a free-standing (001) film of 2 cation layers cut from tetragonal (P42/nmc) Hf0.5Zr0.5O2, indexed on a 3.6 × 3.6 × 5.2 Å cell, Hf and Zr in alternate planes, with 2 H2O taken up on each face per 26 Å² cell | r2SCAN+rVV10 (remark: not checked against measurements; it may have no barrier to the lower form; sensitive to the arrangement of H; only metastable) | spacing between cation layers 1 and 2 (counted from the face with the higher vacuum level) 2.546 Å
5-cation-layer (101̄0) free-standing slab of La₂O₃ in the hexagonal P-3m1 phase, indexed on a 3.9 × 3.9 × 6.1 Å cell, bare | r2SCAN+rVV10 (remark: not checked against measurements) | spacing between cation layers 1 and 2 (counted from the face with the higher vacuum level) 3.348 Å | spacing between cation layers 2 and 3 (counted from the face with the higher vacuum level) 3.432 Å | spacing between cation layers 3 and 4 (counted from the face with the higher vacuum level) 3.432 Å | spacing between cation layers 4 and 5 (counted from the face with the higher vacuum level) 3.346 Å
a free-standing (11-20) film of 10 cation layers cut from α (corundum, R-3c) Ga2O3, indexed on a 5.0 × 5.0 × 13.4 Å cell, bare | r2SCAN+rVV10 (remark: not checked against measurements) | spacing between cation layers 1 and 2 (counted from the surface, mean of both faces) 2.579 Å | spacing between cation layers 2 and 3 (counted from the surface, mean of both faces) 2.499 Å | spacing between cation layers 3 and 4 (counted from the surface, mean of both faces) 2.495 Å | spacing between cation layers 4 and 5 (counted from the surface, mean of both faces) 2.492 Å | spacing between cation layers 5 and 6 (counted from the surface, mean of both faces) 2.493 Å
free-standing GeO₂(100) (α-PbO₂-type parent phase, Pbcn, No. 60, thickness of 6 cation layers), indexed on a 4.3 × 5.3 × 4.8 Å cell, with 1 H2O taken up on each face per 25 Å² cell | r2SCAN+rVV10 (remark: not checked against measurements) | spacing between cation layers 1 and 2 (counted from the surface, mean of both faces) 2.143 Å | spacing between cation layers 2 and 3 (counted from the surface, mean of both faces) 2.149 Å | spacing between cation layers 3 and 4 (counted from the surface, mean of both faces) 2.155 Å
antipolar Pbca ZrO₂ (201) slab in vacuum (12 cation layers), indexed on a 10.1 × 5.3 × 5.1 Å cell, bare | r2SCAN+rVV10 (remark: not checked against measurements) | spacing between cation layers 1 and 2 (counted from the surface, mean of both faces) 1.699 Å | spacing between cation layers 2 and 3 (counted from the surface, mean of both faces) 1.779 Å | spacing between cation layers 3 and 4 (counted from the surface, mean of both faces) 1.803 Å | spacing between cation layers 4 and 5 (counted from the surface, mean of both faces) 1.778 Å | spacing between cation layers 5 and 6 (counted from the surface, mean of both faces) 1.786 Å | spacing between cation layers 6 and 7 (counted from the surface, mean of both faces) 1.791 Å